{"formula": "PtAu3Sn4 intermetallic", "sg": "P2/m", "xc": "PET-OMAD-S (machine-learned potential)", "incompressibility [GPa]": 96}
{"formula": "lead hafnium ruthenium oxide (Pb2HfRuO6)", "sg": "Fm-3m", "xc": "PBE", "DOS within ~0.2 eV of EF [states/eV per atom]": 0.292, "spin polarization around the Fermi energy [%]": -94.13, "largest atomic spin magnetic moment [Bohr magnetons]": 1.392}